First-principles data

| Compound | Space group | System | Theory | Result |
|---|---|---|---|---|
| PbAs2O6 | P-31m | Mo on As's site | r2SCAN with HSE06 band edges | acceptor ionization energy (0/−1) 2.94 eV; (0/−1) charge transition level below the CBM 0.92 eV |
| IrRhV | Cmcm, no. 63 | 193Ir Mössbauer resonance | r2SCAN | Mössbauer quadrupole splitting of iridium 1.08 mm/s; main component V$_{zz}$ of the EFG tensor at Ir 6.11 ×10²¹ V/m²; iridium electric field gradient (EFG) asymmetry parameter 0.98 |
| LaYIr2Ge4 | Immm | 193Ir Mössbauer spectrum | r2SCAN | Mössbauer quadrupole splitting of iridium -2.73 mm/s; main component V$_{zz}$ of the EFG tensor at Ir -16.3 ×10²¹ V/m²; iridium electric field gradient (EFG) asymmetry parameter 0.72 |
| CaNi2(O2)(PO4)2 | Fddd | - | r2SCAN+U | closest O–O contact distance 1.26 Å; shortest P–O distance 1.54 Å; shortest Ni–O distance 1.97 Å; shortest Ca–O distance 2.47 Å |